{"compound": "BGd3S6", "space_group": "Cmc21", "method": "r2SCAN meta-GGA", "formation energy from the elements [eV per atom]": -1.85}
{"compound": "CCr3GaN", "space_group": "P-3m1", "method": "r2SCAN meta-GGA", "formation energy from the elements [eV per atom]": -0.32}
{"compound": "BiRh3Te5", "space_group": "P2/m", "method": "r2SCAN meta-GGA", "formation energy from the elements [eV per atom]": -0.43}
{"compound": "BaZn13", "space_group": "Fm-3c", "method": "r2SCAN meta-GGA", "formation energy from the elements [eV per atom]": -0.22}
{"compound": "Ga3Ir2Y2", "space_group": "C2/m", "method": "r2SCAN meta-GGA", "formation energy from the elements [eV per atom]": -0.86}
{"compound": "NaNb2O8W", "space_group": "P-1", "method": "r2SCAN+U", "formation energy from the elements [eV per atom]": -2.63}
{"compound": "IrMnSi", "space_group": "P-62m", "method": "r2SCAN meta-GGA", "formation energy from the elements [eV per atom]": -0.68}
{"compound": "C5H7N5O6", "space_group": "P-1", "method": "r2SCAN+rVV10", "formation energy from the elements [eV per atom]": -0.51}
{"compound": "Sc(TeO3)Cl", "space_group": "Pnma", "method": "r2SCAN meta-GGA", "formation energy from the elements [eV per atom]": -2.23}
{"compound": "FeIrNiTa", "space_group": "Pmmm", "method": "r2SCAN meta-GGA", "formation energy from the elements [eV per atom]": -0.37}
{"compound": "La6Sn3N2", "space_group": "I4/mmm", "method": "r2SCAN meta-GGA", "formation energy from the elements [eV per atom]": -1.16}
{"compound": "NPtTa2V", "space_group": "P4/mmm", "method": "r2SCAN meta-GGA", "formation energy from the elements [eV per atom]": -0.86}
{"compound": "CsIn2I3", "space_group": "C2/c", "method": "r2SCAN+rVV10", "formation energy from the elements [eV per atom]": -0.87}
{"compound": "Al2MnNi", "space_group": "P4/mmm", "method": "r2SCAN meta-GGA", "formation energy from the elements [eV per atom]": -0.44}
{"compound": "NNb3O7Sr", "space_group": "Cm", "method": "r2SCAN meta-GGA", "formation energy from the elements [eV per atom]": -2.74}
{"compound": "Mg4TaRh5", "space_group": "P4/mmm", "method": "r2SCAN meta-GGA", "formation energy from the elements [eV per atom]": -0.56}
{"compound": "C16H12FIO2S", "space_group": "P-1", "method": "r2SCAN+rVV10", "formation energy from the elements [eV per atom]": -0.13}
{"compound": "LaVO2(IO3)4·H2O", "space_group": "P21", "method": "r2SCAN meta-GGA", "formation energy from the elements [eV per atom]": -1.14}
{"compound": "C12H20N4O2", "space_group": "P-1", "method": "r2SCAN+rVV10", "formation energy from the elements [eV per atom]": -0.21}
{"compound": "Ti2Ni2SnSb", "space_group": "R3m", "method": "r2SCAN meta-GGA", "formation energy from the elements [eV per atom]": -0.58}
{"compound": "CeEuNbO6Sr", "space_group": "P-1", "method": "r2SCAN+U", "formation energy from the elements [eV per atom]": -3.40}
{"compound": "In3La3Ru2", "space_group": "C2/m", "method": "r2SCAN meta-GGA", "formation energy from the elements [eV per atom]": -0.55}
{"compound": "Sr2GeS8O28", "space_group": "P21/c", "method": "r2SCAN meta-GGA", "formation energy from the elements [eV per atom]": -1.65}
{"compound": "Co2Ge2NSr2", "space_group": "C2/m", "method": "r2SCAN meta-GGA", "formation energy from the elements [eV per atom]": -0.52}